DFT results

orthorhombic GeMnN2 (space group Pna21), C_i defect by DFT (r2SCAN) (remark: with the framework broken) -> C binding energy (one added atom) -3.04 eV
cubic Al3CZr3 (space group Fd-3m), C_i defect by DFT (r2SCAN) -> C binding energy (one added atom) 1.50 eV, change in cell volume induced by one extra carbon atom 2.7 Å^3, change in total cell magnetisation on addition of one carbon atom 0.00 μB
rhombohedral CuGe64 (space group R-3m), C_i defect by DFT (r2SCAN) -> C binding energy (one added atom) -3.26 eV, change in cell volume induced by one extra carbon atom 6.7 Å^3, change in total cell magnetisation on addition of one carbon atom 0.00 μB
InN, C_i defect by DFT (r2SCAN) -> C binding energy (one added atom) -3.78 eV, change in cell volume induced by one extra carbon atom 20.0 Å^3, change in total cell magnetisation on addition of one carbon atom 0.98 μB
orthorhombic HfN4Sc3 (space group Cmmm), C_i defect by DFT (r2SCAN) -> C binding energy (one added atom) -4.39 eV, change in cell volume induced by one extra carbon atom 12.3 Å^3, change in total cell magnetisation on addition of one carbon atom 0.00 μB
hexagonal B3Ni7 (space group P63mc), C_i defect by DFT (r2SCAN) -> C binding energy (one added atom) -2.26 eV, change in cell volume induced by one extra carbon atom 9.3 Å^3, change in total cell magnetisation on addition of one carbon atom 0.00 μB
orthorhombic Al4Co (space group Cmmm), C_i defect by DFT (r2SCAN) -> C binding energy (one added atom) -1.63 eV, change in cell volume induced by one extra carbon atom 9.9 Å^3, change in total cell magnetisation on addition of one carbon atom 0.00 μB
ErNi2B (space group P6222), interstitial C by DFT (r2SCAN) (remark: 4f moments left out) -> C binding energy (one added atom) -1.01 eV, change in cell volume induced by one extra carbon atom 6.9 Å^3, change in total cell magnetisation on addition of one carbon atom 0.00 μB